Calculated properties

Formula; Space group; Case; Functional; Remark; Result
Al4Sb3As; P-43m; Mn interstitial, atomically ordered alloy; HSE06; "a lower state may be missing; spin-orbit coupling matters here, and is left out; a less sure level; less sure for a partly filled d or f shell; this method missed its lab check"; "transition level above valence band (+2/+1) 0.94 eV; transition level below conduction band (+2/+1) 0.49 eV; transition level above valence band (+1/0) 1.41 eV; transition level below conduction band (+1/0) 0.01 eV"
an extra W atom in hydrogenated amorphous silicon carbonitride (SiCN:H) with 39% H; -; mean over cells' lowest sites; r2SCAN+rVV10 on r2SCAN geometries; "not checked against measurements; the glass is a bond-switching model; inside a band"; transition level above valence band (+3/+2) -0.62 eV
theta-aluminum(III) oxide; -; Ga-on-Al substitution neighboring a N-on-O substitution, ground-state configuration in each charge state; DD-r2SCAN; "its two charges lie on unlike sites or axes; not checked against measurements"; "transition level above valence band (0/-1) 3.92 eV; pressure coefficient of the transition level's height above the valence band (0/-1) 7 meV/GPa; pressure coefficient of the transition level's depth below the conduction band (0/-1) 38 meV/GPa"
zinc-blende ZnS; -; Ag-on-Zn substitution, ground-state configuration in each charge state; HSE06; not checked against measurements; "transition level above valence band (+1/0) 0.01 eV; pressure coefficient of the transition level's height above the valence band (+1/0) -11 meV/GPa; pressure coefficient of the transition level's depth below the conduction band (+1/0) 74 meV/GPa"
single interstitial Rh atom in a-In2O3; -; energetically preferred site of each cell, arithmetic mean over cells; r2SCAN+rVV10 on r2SCAN geometries; "not checked against measurements; a learned potential made the glass; charge or spin leaves the guest in some cells; a charge between them is left out, as it didn't stay on the guest; inside a band"; transition level above valence band (+3/-1) 1.40 eV
CaF2; Fm-3m; interstitial F, net spin 0 μB at charge +1 and 1 μB at charge 0; HISS; "the spin is unsure; may be a broken-symmetry spin state; this method missed its lab check"; "transition level above valence band (+1/0) 1.22 eV; transition level below conduction band (+1/0) 9.37 eV"
Ge4Se3S; P-1; H on Se's site, an ordered alloy, on the 2i site with 3 Ge neighbours at a mean 2.57 Å; HSE06; this method missed its lab check; "transition level above valence band (+1/-1) 0.63 eV; transition level below conduction band (+1/-1) 0.84 eV"
zinc-blende boron nitride; -; Ir-on-B substitution; G0W0@r2SCAN + r2SCAN relaxation energies; "spin-orbit coupling matters here, and is left out; less sure for a partly filled d or f shell; an unsure finite-size correction; the host's gap may be too narrow; not converged with the cell's size; not checked against measurements"; transition level above valence band (+2/+1) 1.96 eV
monoclinic HfO2; P21/c; Lu on Hf's site next to Sn on Hf's site, in its lowest form at each charge; r²SCAN; "one charge would lose its carrier to a band; not checked against measurements"; "transition level above valence band (0/-1) 0.00 eV; pressure coefficient of the transition level's height above the valence band (0/-1) 0 meV/GPa; pressure coefficient of the transition level's depth below the conduction band (0/-1) 6 meV/GPa"
rhombohedral BaTiO3; R3m; interstitial Au; DD-RSH-CAM; "a lower state may be missing; spin-orbit coupling matters here, and is left out; less sure for a partly filled d or f shell; this method missed its lab check"; "transition level above valence band (+3/+1) 2.77 eV; transition level below conduction band (+3/+1) 2.42 eV"
monoclinic zirconium(IV) oxide; P2_1/c; Ge-on-Zr substitution neighboring a Ge-on-Zr substitution, ground-state configuration in each charge state; r²SCAN; "its two charges lie on unlike sites or axes; not checked against measurements"; "transition level above valence band (+1/0) 0.19 eV; pressure coefficient of the transition level's height above the valence band (+1/0) 15 meV/GPa; pressure coefficient of the transition level's depth below the conduction band (+1/0) -14 meV/GPa"
interstitial W atom in hydrogenated amorphous silicon containing 10 at.% hydrogen; -; energetically preferred site of each cell, arithmetic mean over cells; r²SCAN; "not checked against measurements; a learned potential made the glass; charge or spin leaves the guest in some cells"; transition level above valence band (+1/0) 0.36 eV
GaAlSb2; P-4m2; N interstitial, atomically ordered alloy; HSE06; "a lower state may be missing; spin-orbit coupling matters here, and is left out; this method missed its lab check"; "transition level above valence band (0/-1) 0.57 eV; transition level below conduction band (0/-1) 0.52 eV"
Ga7AlAs8; F-43m; Si-on-As substitution, ordered-alloy host, Wyckoff position 16e, coordinated by 4 Ga atoms (mean bond length 2.46 Å); DD-RSH-CAM; "spin-orbit coupling matters here, and is left out; may be too deep; this method missed its lab check"; "transition level above valence band (0/-1) 0.20 eV; transition level below conduction band (0/-1) 1.51 eV"
inverse spinel dizinc stannate; P4_122; P-on-Sn substitution; HSE06 + a hydrogenic model with r2SCAN's band mass; "the host's gap may be too narrow; this method missed its lab check"; "transition level above valence band (+1/0) 3.28 eV; transition level below conduction band (+1/0) 0.03 eV"
Aurivillius-phase strontium bismuth tantalum oxide; Cmc2_1; As-on-Ta substitution; r2SCAN with HSE06 band edges; the host's gap is unsure; "transition level above valence band (0/-2) 3.13 eV; transition level below conduction band (0/-2) 0.64 eV"
Te on S's site beside a vacancy of S in the same plane in free-standing monolayer 2H-WS2; -; -; dielectric-dependent range-separated hybrid r2SCAN; such values missed their lab check; "transition level above valence band (0/-1) 2.26 eV; transition level below conduction band (0/-1) 0.67 eV; transition level relative to the vacuum level (0/-1) -4.17 eV"
ceria (CeO2); Fm-3m; Ni on Ce's site; DD-RSH-CAM; "less sure for a partly filled d or f shell; r2SCAN misplaces the host's 4f levels; this method missed its lab check"; "transition level above valence band (+1/0) 2.02 eV; transition level below conduction band (+1/0) 3.11 eV; transition level above valence band (0/-2) 2.18 eV; transition level below conduction band (0/-2) 2.95 eV"
InAl3As4; P-43m; interstitial H, an ordered alloy; r2SCAN with HSE06 band edges; a lower state may be missing; "transition level above valence band (+1/-1) 0.98 eV; transition level below conduction band (+1/-1) 1.17 eV"
YAG (yttrium aluminium garnet); Ia-3d; Re-on-Y substitution; r2SCAN with HSE06 band edges; "spin-orbit coupling matters here, and is left out; less sure for a partly filled d or f shell; the host's gap may be too narrow"; "transition level above valence band (-1/-2) 5.73 eV; transition level below conduction band (-1/-2) 0.53 eV"
rhombohedral diantimony tritelluride; R-3m; K interstitial; DD-RSH-CAM + a hydrogenic model with r2SCAN's band mass; "an unsure finite-size correction; a lower state may be missing; spin-orbit coupling matters here, and is left out; this method missed its lab check"; "transition level above valence band (+1/0) 0.28 eV; transition level below conduction band (+1/0) 0.00 eV"
cubic Y2O3; Ia-3; Sb on Y's site, on the Y site with 6 O neighbours at a mean 2.28 Å, net spin 0 μB at charge 0 and 1 μB at charge -1, in a metastable form at charge -1; r²SCAN; "one charge is never the lowest (negative U); this method missed its lab check"; "transition level above valence band (0/-1) 4.08 eV; transition level below conduction band (0/-1) 0.59 eV"
rock-salt PbSe; Fm-3m; interstitial Si; DD-RSH-CAM; "a lower state may be missing; spin-orbit coupling matters here, and is left out; this method missed its lab check"; "transition level above valence band (+4/+2) 0.36 eV; transition level below conduction band (+4/+2) 0.18 eV"
hafnon (hafnium(IV) silicate); -; Ir-on-Si substitution; DD-RSH-CAM; "spin-orbit coupling matters here, and is left out; less sure for a partly filled d or f shell"; "transition level above valence band (-1/-2) 6.08 eV; transition level below conduction band (-1/-2) 2.82 eV; transition level above valence band (-2/-4) 6.72 eV; transition level below conduction band (-2/-4) 2.18 eV"